Computed values

V₃Pt on top of AlGaN₂(101̄0)
functional: r2SCAN meta-GGA
interface energy: 1.36 J/m²

P-3m1 ZrSe2(0001) on Pm-3m CsHgF3(100)
functional: r²SCAN+rVV10
work of separation: 0.45 J/m²
shortest distance across: 2.73 Å
interface dipole: -0.67 eV

Pmmn RuB₂(001)/P6₃mc AlN(112̄0) junction
functional: r²SCAN+rVV10
shortest distance across: 2.16 Å
interface dipole: -0.59 eV

BiSc₀.₇₅Y₀.₂₅O₃/La₀.₅Bi₀.₅ScO₃ (substrate: CaZr₀.₇₅Ti₀.₂₅O₃(001))
functional: a dielectric-dependent hybrid + SOC
remark: this method failed a lab check: barrier for electrons
electron barrier from the first layer into the second: 0.054 eV

I4/mmm In(101)/P3̄m1 Ho₂O₂Se(0001) junction
functional: r²SCAN+rVV10
shortest distance across: 2.60 Å
interface dipole: 0.75 eV

Cmcm CaPtO3(110) on Pnma GdAlO3(100)
functional: r²SCAN+rVV10 with HSE06 band edges
remark: 4f levels left out
valence offset (film less substrate): 0.94 eV
conduction offset (film less substrate): -2.78 eV

P21/m ZrSe3(001) on P-3m1 MgBr2(0001)
functional: r²SCAN+rVV10 with HSE06 band edges
valence offset (film less substrate): 2.12 eV
conduction offset (film less substrate): -2.39 eV

As in place of Si at the interface of Y3Si5(0001) on Si(111), 1.3×10¹⁴ per cm²
functional: r2SCAN meta-GGA
remark: a lone dopant may differ; an idealized interface; this method failed its lab check
electron barrier: 0.10 eV
hole barrier: 0.68 eV

P6₃/mmc MoS₂(0001)/P3₁21 B₂O₃(011̄1) junction
functional: r²SCAN+rVV10
work of separation: 0.26 J/m²
shortest distance across: 2.97 Å
interface dipole: 0.03 eV

I solute in Au
functional: r2SCAN meta-GGA
slope of the stacking-fault energy: -7.336 mJ/m² per at.%
stacking-fault energy of the pure metal: 32.428 mJ/m²
volume added per dissolved atom: 14.372 Å³

P6₃/mmc Zr(101̄1)/Pnnm InS(101) junction
functional: r²SCAN+rVV10
shortest distance across: 2.52 Å
interface dipole: -0.48 eV

Fe(110) on NaCl(110) (rock salt structure)
functional: r²SCAN+rVV10 with HSE06 band edges
electron barrier: 2.31 eV

single-layer PtS₂ contacted by Os(101̄0)
functional: r²SCAN+rVV10 with HSE06 band edges
remark: the sheet didn't stay whole; this method failed a lab check: a barrier's change between two contacts, against spectra
electron barrier: 1.437 eV
hole barrier: 1.213 eV

NiSb on top of H-terminated diamond(111)
functional: r2SCAN meta-GGA
interface energy: -0.52 J/m²

P21/c MoO2(010) on Fm-3m ZrO2(111)
functional: r²SCAN+rVV10
remark: this method failed a lab check: work of separation
work of separation: 0.99 J/m²

Pmmn Cu₃Sn(001)/P4/mbm V₃B₂(201) junction
functional: r²SCAN+rVV10
work of separation: 3.23 J/m²
shortest distance across: 2.15 Å
contact potential: -0.01 eV